{"compound": "Bi1 Ti4 Zn1", "space_group": "#65", "method": "r²SCAN", "elastic constant (C11) [GPa]": 175, "elastic constant (C12) [GPa]": 63.4, "elastic constant (C13) [GPa]": 58.2, "elastic constant (C22) [GPa]": 142, "elastic constant (C23) [GPa]": 95.8, "elastic constant (C33) [GPa]": 204}